DFT (r2SCAN) run on Sb₃SiZr₅ (P6₃/mcm) finished: real permittivity ε′ at 633 nm = -3.5, imaginary part of the dielectric function at 633 nm = 20
DFT (r2SCAN) run on BO₅PRa (P3₂21) finished: EFG Vzz (Ra) = -23.3 ×10²¹ V/m², quadrupole asymmetry parameter for radium = 0.13, EFG Vzz (B) = -0.85 ×10²¹ V/m², quadrupole asymmetry parameter for boron = 0.62, absolute value of the nuclear quadrupole coupling constant of boron = 0.838 MHz, highest-frequency B NQR line = 0.445 MHz